Simulation summary

isolated Tc⁰–Re⁰ atom pair, lowest-lying electronic state obtained
functional: scalar-relativistic r2SCAN
E_HOMO at R = 1.4 Å: -3.71 eV
E_HOMO at R = 1.5 Å: -3.70 eV
E_HOMO at R = 1.6 Å: -3.66 eV
E_HOMO at R = 1.8 Å: -3.64 eV
E_HOMO at R = 2 Å: -4.12 eV